Simulation summary

Q: What does r²SCAN give for Mg_{Ca} in tetragonal Ca1 P2 Ru2 [I4/mmm] (1/5 substitution)?
A: The ΔE_sub is 1.64 eV.

Q: What does r²SCAN+D3(BJ)-ATM give for orthorhombic Cd1 Hg2 Se2 Te1 [Cmc2_1] (remark: doubtful: it includes the strain energy of another functional's geometry)?
A: The heat of formation is -0.35 eV/atom.

Task: estimate the PBEsol result for neutral Mn_{Sc} in monoclinic Mn1 Ni2 Sc2 [C2/m] (30-atom supercell, referenced to the pure elements).
Answer: E_form 1.46 eV

Task: estimate the rev-vdW-DF2 result for neutral Se_{Ta} in orthorhombic Nb2 Se8 Ta1 W1 [Pmm2] (periodic cell with 48 atoms).
Answer: mean density of states in a window of roughly ±0.4 eV centred on EF 0.529 states/eV per atom

Q: What does HSE06 give for Au_{Al} in alpha-Ti3AlC2 (1/8 substitution) (remark: doubtful: it includes the strain energy of another functional's geometry)?
A: The ΔE_sub is 0.33 eV.

Task: estimate the r²SCAN result for rhombohedral C1 Ge6 Si7 [R3].
Answer: a 10.02 Å and cell length c 9.298 Å

Task: estimate the TASK result for triclinic Al6 Co3 Rh1 Ru2 [P1] (remark: doubtful: a missing or small moment may come from starting with too little spin, or none).
Answer: mean density of states in a window of roughly ±0.4 eV centred on EF 0.321 states/eV per atom

Task: estimate the rVV10 result for N_{S} (site 1 of 5) in monoclinic Pt1 S5 Se3 Sn3 [Pm] (1/10 substitution) (remark: doubtful: the moment doesn't fit the electron count, so bands are partly filled on this k-mesh).
Answer: computed gap between the highest occupied and lowest unoccupied levels 0.000 eV

Task: estimate the r²SCAN result for neutral V_{Cu} (14-fold site) in tetragonal Cu6 Ge2 Y1 [P4/mmm] (36-atom supercell, referenced to the pure elements).
Answer: E_form 0.86 eV

Q: What does PBEsol give for orthorhombic Mo4 Nb3 Ta4 V1 W4 [Amm2]?
A: The cell volume per atom is 16.2 Å3/atom.

Task: estimate the PBEsol result for rhombohedral C1 Mn2 Zn1 [R3m].
Answer: single-crystal elastic constant C12 89.66 GPa, single-crystal elastic constant C13 110.0 GPa, single-crystal elastic constant C33 297.2 GPa, single-crystal elastic constant C44 87.32 GPa, maximum spin magnetic moment on a single atom 1.872 Bohr magnetons and νH 0.270

Q: What does BEEF-vdW give for a (0001)-oriented rhombohedral Ag1 Ni2 Sn4 surface [R-3m] (film 8.8 angstroms in thickness) (remark: doubtful: it includes the strain energy of another functional's geometry)?
A: The surface formation energy is 0.71 J m⁻².

Task: estimate the HSE06 result for Sb_{Sn} (site 4 of 6) in monoclinic Ge1 Si1 Sn2 [Pm] (1/12 substitution).
Answer: mean density of states in a window of roughly ±0.4 eV centred on EF 0.146 states/eV per atom

Task: estimate the r²SCAN result for tetragonal Hf1 N5 V1 Zr3 [I4mm] (remark: not the ground state).
Answer: mean density of states in a window of roughly ±0.2 eV centred on EF 0.326 states/eV per atom, electron spin polarization in an energy window around EF 19.67 % and maximum spin magnetic moment on a single atom 1.979 Bohr magnetons

Task: estimate the BEEF-vdW result for a (101)-oriented tetragonal Rh1 Sn2 surface [I4/mcm] (film 10.6 angstroms in thickness) (remark: doubtful: it includes the strain energy of another functional's geometry).
Answer: surface formation energy 0.80 J m⁻²

Q: What does WC give for a (11-20)-oriented rhombohedral Sb2 Sr1 Ti1 surface [R-3m] (film 4.1 angstroms in thickness)?
A: The CBM depth below vacuum is 3.25 eV.

Q: What does HISS give for hexagonal Ba1 Ga2 Pd3 [P6/mmm]?
A: The mean density of states in a window of roughly ±0.4 eV centred on EF is 0.225 states/eV per atom.

Q: What does rVV10 give for an atomically thin sheet of monoclinic Cl1 Sb1 Se1 [C2/m] (4-layer slab)?
A: The ionisation energy is 6.02 eV.

Task: estimate the r²SCAN result for N_{O} in a sheet of Br2 Cd1 O2 Sn2 (x_N = 25%) (remark: doubtful).
Answer: electron work function 5.82 eV

Q: What does r²SCAN give for neutral V_{Ni} (next to 12 Ni) in cubic Ni7 Sn1 [Fm-3m] (32-site supercell, μ_Sn at the Sn-rich limit)?
A: The E_form is 1.75 eV.

Q: What does PBEsol give for S_{Sb} in rhombohedral Cd1 Ga1 Sb1 Se1 [R3m] (1/13 substitution) (remark: doubtful)?
A: The ΔE_sub is -0.29 eV.

Q: What does HSE06 give for neutral V_{Ag} (site 2 of 5) in orthorhombic Ag7 Au5 [Pmm2] (36-site supercell, μ_Ag at the Ag-rich limit) (remark: doubtful: it includes the strain energy of another functional's geometry)?
A: The E_form is 0.94 eV.

Task: estimate the LDA result for neutral V_{Te} (site 1 of 4) in rhombohedral Hg1 Te6 Zn5 [R3] (periodic cell with 24 atoms).
Answer: computed maximum gap around the Fermi energy 1.143 eV and computed gap between the highest occupied and lowest unoccupied levels 1.143 eV

Q: What does HSE06 give for Tl substituting for In in ScInMnSe3 [Cmcm] (1 in 6) (remark: not the ground state)?
A: The mean density of states in a window of roughly ±0.4 eV centred on EF is 0.030 states/eV per atom, the electron spin polarization in an energy window around EF is -65.04 %, the total magnetic moment per cell is 30 Bohr magnetons and the maximum spin magnetic moment on a single atom is 4.322 Bohr magnetons.

Q: What does vdW-DF-cx give for tetragonal Fe2 Hf3 In1 [P4/mmm] (remark: doubtful: it includes the strain energy of another functional's geometry)?
A: The heat of formation is -0.28 eV/atom.

Task: estimate the HSE06 result for a (100)-cut slab of Al1 Pt8 (approximately 8 Å thick, {110} in cubic notation, with nickel replacing the outermost platinum).
Answer: computed energy band gap 0.00 eV

Q: What does v2-sregTM give for neutral Fe_{i} in tetragonal Ca1 Fe1 P2 Ru1 [I-4m2] (periodic cell with 25 atoms)?
A: The mean density of states in a window of roughly ±0.4 eV centred on EF is 0.428 states/eV per atom, the electron spin polarization in an energy window around EF is -4.54 %, the total magnetic moment per cell is 1.361 Bohr magnetons and the maximum spin magnetic moment on a single atom is 1.155 Bohr magnetons.

Q: What does LDA give for tetragonal Ga2 In1 Sn1 [P4/nmm]?
A: The computed energy band gap is 0.00 eV.

Q: What does optB88-vdW give for monoclinic Pb5 S2 Se3 [C2/m]?
A: The computed maximum gap around the Fermi energy is 0.294 eV and the computed gap between the highest occupied and lowest unoccupied levels is 0.294 eV.

Task: estimate the HSE06 result for neutral Ca_{Rh} in rhombohedral Ca2 In3 Rh1 [R-3m] (24-atom supercell, referenced to the pure elements) (remark: doubtful: it includes the strain energy of another functional's geometry).
Answer: E_form 1.23 eV

Q: What does PET-OMat-S (machine-learned potential) give for rhombohedral Ag1 Co2 Cu1 [R-3m] (remark: without LO-TO splitting)?
A: The highest-frequency Γ mode without LO–TO splitting is 251 cm-1.

Q: What does rev-vdW-DF2 give for As substituting for Te (3-fold site) in rhombohedral Bi2Te3 [R-3m] (1 in 21) (remark: doubtful: it includes the strain energy of another functional's geometry)?
A: The ΔE_sub is 0.98 eV.